We ran PBE on the scandium indium nitride Sc₅InN₆ (space group Cmmm) (remark: doubtful) and found that its harmonic average of the effective mass of holes over crystal directions is 0.339 m_0.
We ran optB88-vdW on Mg3Si2GeN3P3 (space group P31m) and found that its harmonic average of the effective mass of holes over crystal directions is 0.404 m_0.
We ran PBEsol on Al4 Ga4 In1 N10 Y1 (space group Pm) (remark: doubtful) and found that its harmonic average of the effective mass of holes over crystal directions is 0.807 m_0.
We ran LDA on a sheet of HfPtSSe3 (space group Pm) (2 layers) and found that its harmonic average of the effective mass of holes over crystal directions is 0.527 m_0.
When the magnesium cadmium zinc oxide MgCd₂ZnO₄ (space group Amm2) is calculated with PBEsol, the harmonic average of the effective mass of holes over crystal directions is 0.349 m_0.
We ran PBE+D3 on 1T-tin diselenide (space group P-3m1) and found that its harmonic average of the effective mass of holes over crystal directions is 0.571 m_0.
We ran LDA (VWN) on the indium gallium sulfide InGaS₂ (space group R3m) and found that its harmonic average of the effective mass of holes over crystal directions is 0.247 m_0.
When Br2 Cd1 Cl2 Zn1 (space group Cm) is calculated with SCAN, the harmonic average of the effective mass of holes over crystal directions is 1.113 m_0.
When YScAlN3 (space group Pmmm) is calculated with PBE, the harmonic average of the effective mass of holes over crystal directions is 0.411 m_0, the GH is 112.9 GPa, the VRH Young's modulus is 281.3 GPa and the maximum phonon frequency at Γ (simulation cell) is 689.8 cm-1.
When a 2D form of Hf3 S7 Se1 Zr1 is calculated with PBE, the harmonic average of the effective mass of holes over crystal directions is 0.246 m_0 and the mixing energy relative to isostructural Hf₃ZrS₈ and Hf₃ZrSe₈ sheets is 0.540 meV/atom.
We ran PBEsol on As1 O7 Sb1 Si1 (space group P6₃) and found that its harmonic average of the effective mass of holes over crystal directions is 2.516 m_0.
When Al4MgZnO8 (space group F-43m) is calculated with PBE (remark: doubtful), the harmonic average of the effective mass of holes over crystal directions is 1.066 m_0.
When Ge4 O16 Si2 Sn1 Ti1 (space group Pmm2) is calculated with PBEsol+U, the harmonic average of the effective mass of holes over crystal directions is 1.396 m_0.
When Br2 Cl3 Cs2 I1 Pb2 (space group Pmm2) is calculated with r2SCAN, the harmonic average of the effective mass of holes over crystal directions is 0.214 m_0.
When a 2D form of Hg1 S1 Sb1 Se2 is calculated with PBE, the harmonic average of the effective mass of holes over crystal directions is 0.270 m_0.
We ran PBEsol on beta-lithium phosphate and found that its harmonic average of the effective mass of holes over crystal directions is 3.134 m_0.
We ran PBE on Al2 As4 Ga3 P1 (space group Cm) and found that its harmonic average of the effective mass of holes over crystal directions is 0.145 m_0 and its mixing energy relative to Ga₃Al₂P₅ and Ga₃Al₂As₅ in the Cm structure is 6.267 meV/atom.
When the barium lanthanum bismuth chloride BaLaBiCl₈ (space group C2) is calculated with AM05, the harmonic average of the effective mass of holes over crystal directions is 1.643 m_0.
When ZnIn2Te2Se2 (space group Fmm2) is calculated with PBEsol, the harmonic average of the effective mass of holes over crystal directions is 0.144 m_0 and the mixing energy relative to ZnIn₂Se₄ and ZnIn₂Te₄ in the I-42m structure is 10.82 meV/atom.
When the barium strontium zirconium oxide BaSrZrO₄ (space group Cmcm) is calculated with r2SCAN (remark: doubtful), the harmonic average of the effective mass of holes over crystal directions is 1.618 m_0.
When Ge1 N8 Si3 Zr2 (space group Pm) is calculated with PBE (remark: doubtful), the harmonic average of the effective mass of holes over crystal directions is 1.695 m_0.
We ran LDA on HfZrO2STe (space group P21) and found that its harmonic average of the effective mass of holes over crystal directions is 0.560 m_0 and its mixing energy relative to Zr₂O₂STe and Hf₂O₂STe in the P21 structure is -0.104 meV/atom.
When Ba4 Se3 Te1 (space group Pm-3m) is calculated with PBEsol, the harmonic average of the effective mass of holes over crystal directions is 0.388 m_0, the GH is 21.52 GPa, the VRH Young's modulus is 54.18 GPa, the maximum phonon frequency at Γ (simulation cell) is 133.6 cm-1, the mixing energy relative to BaTe and BaSe in the Fm-3m structure is 27.81 meV/atom and the Poisson's ratio from the Hill-averaged bulk and shear moduli is 0.259.
We ran PBE+D4 on B1 Ga1 P2 (space group P3m1) and found that its harmonic average of the effective mass of holes over crystal directions is 0.320 m_0.